crystal; symmetry; case; method; average distance between Pb and its 3 nearest neighbours [Å]; average distance between Sr and its 3 nearest neighbours [Å]
SrPbBiTaO6; Cm; 1 + 1 superlattice; DFT-PBEsol; 2.275; 2.574